Compound & Case & Functional & Total spin-up minus spin-down population of the C atoms [electrons] & Total spin-up minus spin-down population of the Mg atoms [electrons] & Total spin-up minus spin-down population of the Si atoms [electrons] \\
\hline
4H-carborundum & complex formed by Si on the C site and a Mg-for-Si substitution (SiC–MgSi), 4H, charge state -1, spin 1/2, kk configuration on C and Si sites, near-C3v point group & PBEsol on HSE06 geometries & 0.36 & 0.07 & 0.57 \\